Simulation summary

DFT-r2SCAN gives In on Hf's site near the interface of amorphous HfO2 on amorphous InGa3Zn2O8 (5.7 Å into the amorphous HfO2 from interface 1, at a site bonded to 7 O, Fermi level at the VBM of amorphous InGa3Zn2O8, against tetragonal In and hcp Hf) (remark: one site in one model; not checked against measurements) a formation energy (charge +1) of 6.99 eV, a formation energy (charge 0) of 7.89 eV and a formation energy (charge -1) of 8.41 eV.

r2SCAN-D4//ωB97X-D3(BJ) gives the gas-phase dissociative electron attachment e⁻ + Sc(OEt)3 → Sc(OEt)2⁻ + OEt (remark: not checked against measurements; a structure keeps a stray imaginary mode) a thermochemical threshold energy at 0 K of 4.15 eV.

r2SCAN+rVV10 gives a C atom (in C2H6In; bonded to 3 H and In; one of 2 alike) of the adsorbed product of the step InMe3 → InMe2* + Me* on bare InAs(110) (coverage 0.64 per nm²) (remark: the product may have lower forms) a bond length C-H of 1.09 Å, a bond length C-In of 2.17 Å and a height above the adsorbate-free surface's top heavy atom of 1.8 Å.

RPBE on r2SCAN geometries gives dissolved Mg in Nb2N (space group P-31m) (rich limits set by the pure elements or spontaneous vacancies, ignoring other compounds) (remark: not checked against measurements) an equilibrium activation energy of diffusion as an interstitial, from its most stable site (Nb-rich) of 6.71 eV and an equilibrium activation energy of diffusion as an interstitial, from its most stable site (N-rich) of 7.93 eV.

DFT-r2SCAN gives a Zn atom (neighbours O at 1.90, 1.95, 2.04 and 2.09 Å; nearest metal Zn at 2.98 Å) in In-Ga-Zn oxide (amorphous, 1:1:4 metal atomic ratio) (defect-free, melt-quenched sample 6) (remark: not checked against measurements; a learned potential made the glass) an initial-state Zn 1s binding-energy shift (relative to its element's mean in the defect-free film) of 0.14 eV.

PBEsol on HSE06 geometries gives the fluorine-chlorine pair (FO–ClO) in sapphire (Al2O3) (charge -1, spin 1/2, about C1 symmetry, nucleus: Al with 5 O at 1.83 to 2.23 Å, 2.44 Å from the atom with the most spin) (remark: this charge is never the stable one) a quadrupole coupling eQVzz/h of ²⁷Al of -14.0 MHz and a net spin on the atom (in its Voronoi cell) of 0.236 electrons.

HSE06 on r2SCAN geometries predicts that BAs (F-43m) at 3.12% Se occupancy of the As site (1.1×10²¹ Se atoms per cm³) (neutral dopants arranged periodically, fixed undoped r2SCAN cell, without spin-orbit interaction) (remark: not checked against measurements) has a shift of the valence band edge on doping (aligned at the host's cores) of -0.069 eV, a spectral weight kept by the valence band edge of 99 %, a share of the valence band edge on Se of 1.4 %, a shift of the conduction band edge on doping (aligned at the host's cores) of -0.106 eV, a spectral weight kept by the conduction band edge of 97 % and a share of the conduction band edge on Se of 4.3 %.

HSE06 on r2SCAN+rVV10 geometries predicts that wurtzite Al0.67Sc0.33N with carbon and oxygen impurities occupying 4.17% and 4.17% of the anion sublattice, respectively (σ = 0, Al32Sc16C2N44O2 SQS (one configuration), lowest path found for P reversal of 48 f.u., no constraint on the path) has a calculated band gap (at the transition state) of 3.23 eV.

rev-vdW-DF2 gives the reaction Ni(EtCp)2* → Ni(EtCp)* + (EtCp)* on Al-terminated NiAl(100) (remark: DFT didn't follow the whole path) a Ni-C distance in the transition state (breaking bond) of 2.15 Å, a magnitude of the transition state's imaginary frequency (rigid slab) of 39 cm-1, a net Bader charge on the adsorbate in the transition state of -1.97 e and a zero-point correction to the forward barrier of -0.13 eV.

r2SCAN+rVV10 gives the Pt_2 cluster on a 1T-PtSe2 monolayer (lowest-lying isomer found, unreacted with the support) (remark: this method missed its lab check; rests on an intact structure that is metastable against reacting with the surface) a binding energy per atom against isolated adatoms (positive if bound) of 0.37 eV, an energy to detach one atom as an isolated adatom of 0.73 eV, an energy per atom relative to the bulk metal of 2.62 eV and a binding energy per atom against free atoms (positive if bound) of 3.49 eV.

r2SCAN+rVV10 gives a single Ti adatom on Rh(110) (remark: this method missed its lab check on barriers; the adatom is metastable, as it's lower once it enters or rearranges the surface; the slab's magnetism may be an artefact) a hopping diffusion barrier in the easiest direction of 0.056 eV, a hopping diffusion barrier in the second easiest direction of 1.204 eV and a barrier for exchange with a surface atom of 0.217 eV.

rev-vdW-DF2 predicts that interstitial hydrogen just below the ruthenium (10-11) surface (H: 1.5 at./nm², strongest-binding site 2.15–4.3 Å deep) has a largest displacement of a host atom of 0.06 Å and a strain energy of the host lattice of 0.10 eV.